First-principles data

With DFT-r2SCAN, we obtain for Na₄Mn₃TaS₈ in #166 an average partial charge on sodium by Bader partitioning of 0.86 e, an average partial charge on manganese by Bader partitioning of 1.32 e, an average partial charge on tantalum by Bader partitioning of 2.26 e and an average partial charge on sulfur by Bader partitioning of -1.21 e. With DFT-r2SCAN, we obtain for CoInAs in #31 an average partial charge on cobalt by Bader partitioning of -0.22 e, an average partial charge on indium by Bader partitioning of 0.41 e and an average partial charge on arsenic by Bader partitioning of -0.19 e.